Computed values

AM05 gives Ba3Hf2MnO9 [P-3m1] a calculated largest energy gap near the Fermi level of 1.466 eV and a calculated energy gap between occupied and unoccupied states of 1.466 eV. r²SCAN predicts that the neutral Xe interstitial (Xe_{i}) in Al1 Cu2 In1 S1 Se3 [P1, #1] (40-site supercell) has a calculated largest energy gap near the Fermi level of 0.639 eV and a calculated energy gap between occupied and unoccupied states of 0.639 eV.